Computed values

When CrB-type YGe (calculated at 300 K) is calculated with r2SCAN (remark: metallic, and in good metals electrons carry most of the heat; the lattice part leaves out scattering by electrons, so may be too high), the carrier thermal conductivity at room temperature according to the Wiedemann–Franz law is 26 W/m·K, the phononic part of the thermal conductivity for heat flow along the crystallographic a axis is 19 W/m·K, the b-axis lattice thermal conductivity is 9.0 W/m·K and the c-axis phonon thermal conductivity kph is 18 W/m·K.

When BaV(SO4)2 (R-3) (calculated at 600 K) is calculated with r2SCAN+U, the phonon frequency below which 50% of the heat is carried is 52 cm⁻¹ and the phonon frequency below which 90% of the heat is carried is 169 cm⁻¹.